Calculated properties

[SCAN+rVV10] tetragonal Pt2AuIn (#123): formation energy per atom = -0.36 eV atom⁻¹
[PBEsol] VW (Fd-3m), 2 + 2 superlattice: average volume per atom = 14.3 Å³ per atom
[MACE-MPA-0 (machine-learned potential)] RbKLi2Se2 (P4mm): incompressibility = 22 GPa
[HSE06] orthorhombic LaPdIn2Si (#44): average volume per atom = 22.1 Å³ per atom